Calculated properties

At the r²SCAN+rVV10//rev-vdW-DF2 level, ZrI3 (P63/mcm) (remark: not checked against measurements; has imaginary modes) shows an enthalpy of formation at 298 K from solid Zr and I2 gas at 1 bar (harmonic approximation) of -1.403 eV per atom.

According to HSE06+rVV10 on r²SCAN+rVV10 geometries, single Ag atom on freestanding monolayer h-BN with a tetravacancy (one B and its three nearest neighbours missing) (remark: not checked against measurements; leaving the opening costs more) has a through-plane migration barrier across the sheet from the landing site of 0.03 eV and a through-plane migration barrier across the sheet from the deepest site of 0.08 eV.

At the DFT-r2SCAN level, baddeleyite-type (P21/c) Hf0.5Zr0.5O2 with Y substituting 6.25% of the cations, dopant-compensating vacancies on 1.56% of the O sites and additional uncompensated vacancies on 3.12% of the O sites (σ = 0, single SQS configuration, Hf15Zr15Y2O61) (remark: not checked against measurements; only r2SCAN+rVV10 found the lowest electronic state) shows a one third of the trace of the static dielectric tensor at fixed strain of 19.6, a mean optical dielectric constant of 5.14, a minimum principal value of the static relative permittivity tensor at fixed strain of 17.8, a middle principal static relative permittivity at fixed strain of 19.9 and an ε_max^S (static, largest principal value) of 21.2.

At the PBE0-D3(BJ)//ωB97X-D3(BJ) level, the reaction WF2Cl(g) + e⁻ → WFCl⁺(g) + F⁻(g) + e⁻ (remark: not checked against measurements) shows a thermochemical threshold at 0 K of 10.51 eV.

At the LAK on r²SCAN geometries level, an H atom (neighbours Zn at 1.76 Å (which has 4 O), Zn at 1.78 Å (3 O); nearest O at 2.35 and 2.64 Å) with the most spin in its sphere at interstitial H (charge 0; as H on metal; nearest metals Zn at 1.8 Å, Zn at 1.8 Å, In at 3.0 Å, In at 3.1 Å and Zn at 3.2 Å) in amorphous In-Zn oxide (In:Zn = 1:2) (remark: a learned potential made the glass; the structure isn't a minimum in HSE06; this form is never the stable one in HSE06) shows a ¹H isotropic hyperfine coupling constant of 649 MHz, a principal hyperfine parameter Aii of ¹H (smallest in magnitude) of 648 MHz, a ¹H hyperfine interaction along the principal axis of second-strongest coupling of 649 MHz and a ¹H HFCC (largest-magnitude principal component) of 651 MHz.

According to B2GP-PLYP-D3(BJ)//ωB97X-D3(BJ), the gas-phase dissociation SiH3(SiMe3) → SiH2(SiMe3) + H (remark: not checked against measurements) has a BDE at 0 K of 3.66 eV.

At the a collision-limit estimate on CCSD(T)//PBE0-D3(BJ) level, the gas-phase reaction Ru(CO)4(CNMe) → Ru(CO)4 + CNMe (CNMe: methyl isocyanide) (remark: not checked against measurements) shows a log10 of the upper limit to the high-pressure-limit rate constant (s⁻¹) at 200 °C of 0.8, a log10 of the upper limit to the high-pressure-limit rate constant (s⁻¹) at 300 °C of 3.8 and a log10 of the upper limit to the high-pressure-limit rate constant (s⁻¹) at 400 °C of 5.9.

At the r²SCAN+rVV10 level, one Cu atom on free-standing pristine monolayer 1T-HfS2 (where it lands) (remark: this method missed its lab check) shows a vertical distance from the sheet midplane of 1.93 Å.

At the r²SCAN+rVV10//rev-vdW-DF2 level, SiCl2N(CH3)2* decomposition to N(CH3)2* + SiCl2* on an Si-terminated MnP-type RhSi(011) slab with axes labelled so that b < a < c (remark: not checked against measurements) shows a ΔE_rxn (species adsorbed separately) of 0.34 eV.

According to optB88-vdW//rev-vdW-DF2, BN (boron nitride) (P-6m2) (remark: not checked against measurements) has a ΔGf at T = 200 °C, p(N2) = 1 bar (harmonic, reference states: α-B, N2 gas) of -1.134 eV per atom, a ΔGf at T = 300 °C, p(N2) = 1 bar (harmonic, reference states: α-B, N2 gas) of -1.088 eV per atom and a ΔGf at T = 400 °C, p(N2) = 1 bar (harmonic, reference states: α-B, N2 gas) of -1.042 eV per atom.

According to PBE0-D3(BJ)/SMD//B3LYP-D4, the aqueous cleavage of the Ge-O bond of Ge(OH)2F-OGe(OH)3 (a cluster model of GeO2) by HF with H3O⁺ (3 further explicit waters, etchant at 1 mol/L, its parts already together, associative path) (remark: this method missed its lab check; the change with temperature is unreliable) has a common logarithm of the transition-state theory (TST) rate per bond per second with 1 molar pre-associated etchant at 80 °C of 7.2.

According to PBE0-D3(BJ), gaseous Sn(NH2)(NMe2)3 has a dipole moment of 0.59 D, an energy of the highest occupied molecular orbital of -5.75 eV, a calculated energy difference between the LUMO and the HOMO of 5.24 eV, a ZPE of 709.8 kJ mol⁻¹, a S⦵(298 K) of 559 J/(mol K) and a harmonic wavenumber of the most intense infrared absorption of 2954 1/cm.

According to r²SCAN ΔSCF on r²SCAN+rVV10 geometries, a Mo atom (bonded to 5 Cl, and to 2 Si of the surface) of intact adsorbed MoCl5 on bare NiSi(010), in the setting Pnma, whose b is the shortest axis (coverage 0.89 per nm²) (remark: not checked against measurements; the thin slab distorts; the surface is metastable, as it has a lower form; partly dissociated, with a bond stretched by over 18%; at best metastable, as a reacted form is lower; about the mean of a spin-split line; less sure for a transition metal in a compound) has a Mo 3d5/2 core-level shift vs. Mo bonded to 6 C in gaseous molybdenum hexacarbonyl (adsorbate-free surface work function added) of -1.54 eV, an initial-state part of the Mo 3d5/2 shift (relative to Mo bonded to 6 C in gaseous hexacarbonylmolybdenum, after adding the adsorbate-free surface's work function) of 1.44 eV and a final-state (screening) part of the Mo 3d5/2 shift (relative to Mo bonded to 6 C in gaseous hexacarbonylmolybdenum, after adding the adsorbate-free surface's work function) of -2.98 eV.

According to r²SCAN-D4//ωB97X-D3(BJ), the gas-phase dissociative electron attachment e⁻ + EtSH → CH2CH2SH⁻ (as loosely held pieces) + H (parent molecule: ethanethiol) (remark: not checked against measurements) has a thermochemical threshold at 0 K of 2.24 eV.

At the DFT-r2SCAN level, V_O + 2H near the interface of a-Al2O3 on bixbyite In2O3(001) (0.1 Å into the a-Al2O3 from interface 1) (remark: one site in one model; shallow levels aren't counted; the passivant doesn't stay bonded at the defect; the defect moves or rebonds away from this site; includes a wider rearrangement of the stack) shows an equilibrium charge state at any Fermi energy within the band gap of bixbyite-phase In2O3 of 4 e.

According to HSE06 + Boltzmann transport with a constant mean free path, YTe2 (P4/nmm) (r2SCAN-optimized geometry) (remark: the same calculation in r2SCAN missed its lab check; without dispersion, so weakly bound layers or chains may lie too far apart; may not be converged; so anisotropic that a polycrystal's value can lie far from the mean; numerically unsure, as it hardly conducts in one direction) has an ordinary RH (B ∥ a, B → 0, 295 K) of -4.44 ×10⁻¹⁰ m³/C, an ordinary part of the weak-field Hall coefficient at 295 K for H//c (RH < 0 if electron-like) of 0.000 ×10⁻¹⁰ m³/C and an orientationally averaged weak-field ordinary Hall coefficient at 295 K of -2.96 ×10⁻¹⁰ m³/C.